First-principles data

WNbS₃Se, two-dimensional crystal, uniaxially strained in-plane by +0.75%, normal to a shortest lattice vector by LDA -> N(E) within ~0.2 eV of E_F 0.522 states/eV per atom
rhodium by LDA -> N(E) within ~0.2 eV of E_F 1.260 states/eV per atom, mean Fermi speed 6.258 10⁵ m/s
HfMoS4 (Pm), on the lattice of WMoS4 by LAK -> N(E) within ~0.2 eV of E_F 0.408 states/eV per atom
δ2-molybdenum mononitride by PBE+rVV10L -> N(E) within ~0.2 eV of E_F 0.473 states/eV per atom, mean Fermi speed 6.869 10⁵ m/s